First-principles data

According to r2SCAN, K2Ta4O11 (R-3c, #167) (without spin polarization) has a shear modulus G of 51.7 GPa and a Young modulus of 142 GPa.

At the BSE on r2SCAN level, K5(O2)Br3 (P4/mmm, #123) shows an oxygen K-edge XANES linear dichroic signal of 16.25 Mb and a BSE core-exciton binding energy of the first O K-edge peak of 3.0 eV.

According to r2SCAN, MnCo6As4 (P-6m2, #187) (remark: the magnetic order is undecided) has a largest local moment of 4.18 μ_B, a magnetization of 0.63 T, a magnitude of the spin polarisation P at the Fermi energy of 0.00 % and a min(E_non-FM) − EFM of 2 meV per magnetic atom.

According to the bands' velocities (r2SCAN, with PBEsol's spin-orbit correction), CdInTe2 (R-3m, #166) (spin-orbit: if heavy) has a plasma frequency (r2SCAN, with any SOC correction) of 4.72 eV.

At the r2SCAN level, the (11-20) surface of YAlO3 (P63cm) shows a VBM depth below vacuum of 5.75 eV.

According to r2SCAN, V3RhN (Pm-3m, #221) has a formation energy per atom of -0.76 eV/atom.

According to HSE06 with spin-orbit coupling where it matters, over all directions, calcium chloride iodide (C2/m, #12) has a CBM effective mass of 0.96 mₑ.

According to HSE06, ordered Na0.5Li0.5Ca2SbO (P2/m, #10) has a HSE06 Fermi surface complexity factor for electrons of 1.7, a me* (HSE06, lightest direction) of 0.17 mₑ, a HSE06 conduction-band effective mass in the heavy-mass direction of 1.98 mₑ, a HSE06 minimum direct CB1–CB2 splitting near the CBM of 0.38 eV, an assured n-type complexity factor calculated with the HSE06 hybrid functional of 1.7 and an assured DOS mass md* for electrons from HSE06 of 0.47 mₑ.